formula  system  functional  remark  E_vac − E_CBM [eV]
BiVBr6  sheet, +1% uniaxial strain along a shortest lattice vector  DFT-PBEsol  -  5.43
GaSe  2D form  PBE+D4  -  3.72
BiSb3Te6  sheet  DFT (LDA)  -  4.51
GeSb2Te4  sheet, +0.75% biaxial strain in its plane  HSE06@PBE  doubtful  4.61
PbSe  2D form  DFT-PBE  -  3.22
SSe3Sn2  2D form  DFT-PBE  -  5.24
As2Se3  2D form, +1.6% uniaxial strain along the shortest lattice vector, other dimensions fixed  DFT (LDA)  -  4.03
ClScTe  2D form  DFT-HSE06  -  4.54
SSeSn  2D form  DFT-r2SCAN  doubtful  4.94
AgI2In  2D form  DFT (LDA)  -  3.57
Se2Ti  2D form, using the SnSe2 cell parameters  DFT-HSE06  -  5.15
Ca2OSe6Sn  2D form  HSE06@PBE  doubtful  4.09
Al2SSe  2D form, using the Ga2SeS cell parameters  DFT-r2SCAN  -  3.86
PbO  sheet  DFT (LDA)  -  2.40
STeTi  2D form, using the HfSTe cell parameters  DFT-HSE06  doubtful: the step to a band edge, which was taken from another method's bands, may not hold here  5.01
SnNBr  sheet  MS2  -  4.92